- Cs2NaInH6 in R-3m: r²SCAN V/N 18.0 Å³ per atom